First-principles data

crystal & symmetry & functional & remark & enthalpy of mixing ΔH$_{mix}$ from the R3c end members InAlO$_{3}$ and ScAlO$_{3}$ [meV/atom] \\
\hline
Al$_{2}$InO$_{6}$Sc & R3 & r²SCAN & doubtful: it includes the strain energy of another functional's geometry & 3.949 \\